DFT results

Calculations on Al1 C1 Nb1 Ti1 (No. 186) with SevenNet-0 (machine-learned potential) yield a cell volume per atom of 14 Å3/atom.